Simulation summary

According to PET-OMat-S (machine-learned potential), Ge₃Si₅C₅Sn₃ (R3m) ((0001) in-plane biaxial strain of +4.5%) has an energy difference ΔE with respect to the unstrained lattice of 40.17 meV atom⁻¹ and an average of the two in-plane principal stresses (tension taken as positive) of 8.195 GPa.
According to GGA-PBEsol, cubic NbC (3 GPa) (remark: without LO-TO splitting) has a highest optical phonon frequency at Γ of 554 1/cm. In experiments on NbC (Fm-3m) at ambient pressure, the zone-centre TO phonon is 17 THz (zone-centre optical mode, TO and LO not distinguished).
According to SevenNet-0 (machine-learned potential), Cd₂HfSnO₆ (R3) has an elastic stiffness constant C44 of 70.58 GPa, a Hill-averaged Poisson ratio of 0.308, a longitudinal sound speed in the polycrystalline material of 5.553 km s⁻¹, a polycrystalline transverse sound velocity of 2.923 km s⁻¹ and a θD from elastic constants of 413.6 K.
According to PET-OMAD-S (machine-learned potential), CdSnO₃ (C2/m) ((001) in-plane biaxial strain of -3%) has a mean atomic volume of 13 A^3/atom.
According to GW (G0W0@PBE), sphalerite (ZnS) has a computed direct band gap of 3.132 eV. Experiment gives ZnS (F-43m) a band gap of 3.67 eV (zinc-blende, 298 K, direct, optical absorption).
At the PET-OMat-S (machine-learned potential) level, wurtzite SiC (under uniaxial strain of -2.25% in the [11-20] direction) shows an energy difference ΔE with respect to the unstrained lattice of 8.116 meV atom⁻¹ and a tension-positive uniaxial stress of -11.07 GPa.
According to LDA, InCuH2O2 (C2) has a density of states within about 0.2 eV of the Fermi energy of 0.043 states/eV per atom.
According to GGA-PBEsol, YNi₂P₂ (I4/mmm) (remark: without LO-TO splitting) has a highest optical phonon frequency at Γ of 405 1/cm.